Simulation summary

r2SCANh run on Pb8Ti15TcO39N (Cm) finished: volume = 13.7 Å^3/atom
r²SCAN run on Mo8Pb7KO32 (P-4) finished: volume = 14.9 Å^3/atom
r²SCAN run on LiBa2Sn (Pnma) finished: volume = 37.5 Å^3/atom
r2SCAN+rVV10 run on GdIn17As6Se36 (P1) finished: volume = 27.4 Å^3/atom